compound & functional & remark & segregation energy referenced to the identical defect in bulk TaN (negative values favor segregation) [eV] \\
\hline
diffusion of the pair of substitutional C and a vacancy on N sites along the (11-21) twin boundary in WC-type TaN & r²SCAN & not checked against measurements & -1.45 \\